Computed values

## Ba$_3$Sn$_2$TiO$_9$ [P4/mmm, #123], biaxially strained by -1.6% in the (100) plane
r2SCAN meta-GGA results
strain energy: 8.173 meV atom⁻¹
average in-plane stress (tensile positive): -5.829 GPa

## Fe$_2$SSe, two-dimensional structure, uniaxial Δa/a$_0$ = +3%, with a the shortest lattice vector
PET-OMat-S+D3(BJ) (machine-learned potential) results
strain energy: 3.815 meV atom⁻¹
uniaxial stress (tension positive): 1.370 N/m

## Co3Pd [C2/m], +1.5% biaxial strain in the (001) plane
MACE-MPA-0 (machine-learned potential) results
strain energy: 5.698 meV atom⁻¹
average in-plane stress (tensile positive): 4.797 GPa

## BN [P$\bar{6}$m2, #187], uniaxial strain ∥ [11$\bar{2}$0]: +0.5%
rev-vdW-DF2 results
strain energy: 0.554 meV atom⁻¹
uniaxial stress (+ tensile, − compressive): 4.185 GPa

## antiperovskite Fe$_3$ZnC, +1.6% biaxial strain parallel to (001), zero out-of-plane strain
CHGNet 0.3.0 (machine-learned potential) results
strain energy: 6.094 meV atom⁻¹
average in-plane stress (tensile positive): 5.156 GPa

## GaP [R-3m], +2% biaxial strain in the (11-20) plane
r²SCAN+D4 results
strain energy: 9.565 meV atom⁻¹
average in-plane stress (tensile positive): 3.704 GPa

## KAgO [I4/mmm, #139], +1.5% shear deformation between [110] and [001]
PET-MAD-S 1.6 (machine-learned potential) results
strain energy: 0.137 meV atom⁻¹
σ$_{shear}$: 0.138 GPa

## Ga5AlN6 [P3m1], -1% uniaxial strain along [11-20]
GFN1-xTB (tight binding) results
strain energy: 0.588 meV atom⁻¹
uniaxial stress (+ tensile, − compressive): -1.468 GPa